Computed values

ordered Al<sub>0.25</sub>In<sub>0.75</sub>P (space group P-43m); GGA-PBEsol; speed of sound (shear waves, polycrystal): 2.865 km/s; θ<sub>D</sub> from the mean sound velocity: 329.8 K